Calculated properties

DFT (r2SCAN) gives cubic NiSiV6 in No. 200 a calculated band-gap energy of 0.00 eV.
r2SCAN+rVV10 gives rhombohedral ClFO3 in No. 160 a calculated band-gap energy of 5.19 eV.
Experiment gives Gd3Ga5O12 (Ia-3d) a band gap of 5.7 eV (garnet, 298 K). DFT (r2SCAN) gives Gd3Ga5O12 in Ia-3d a calculated band-gap energy of 4.05 eV.
hybrid DFT (HSE06) predicts that K2BaHgSb2 in Pmc21 has a calculated band-gap energy of 0.33 eV.
hybrid DFT (HSE06) gives monoclinic Hf2O9Ta2 in No. 10 a calculated band-gap energy of 4.21 eV.
hybrid DFT (HSE06) predicts that YGaTe2 in R-3m has a calculated band-gap energy of 0.19 eV.
DFT (r2SCAN) gives cubic Nb2ReTa in No. 225 a calculated band-gap energy of 0.00 eV.
Measurements on AlF3 (R-3c) find a band gap of 11.0 eV (approximate value). DD-RSH-CAM predicts that AlF3 in Im-3 has a calculated band-gap energy of 15.48 eV.
hybrid DFT (HSE06) predicts that orthorhombic As4CdHg in No. 20 has a calculated band-gap energy of 0.59 eV.
DFT (r2SCAN) gives tetragonal GaMg2N4Sb in No. 121 a calculated band-gap energy of 1.68 eV.
hybrid DFT (HSE06) gives triclinic Bi2I4O in No. 2 a calculated band-gap energy of 1.66 eV.
DFT (r2SCAN) gives orthorhombic BaNb3O6V in No. 47 a calculated band-gap energy of 0.00 eV.